DFT results

When the (10-13) surface of MoReOs6 [P-6m2] is calculated with r2SCAN, the surface energy is 3.49 J/m^2.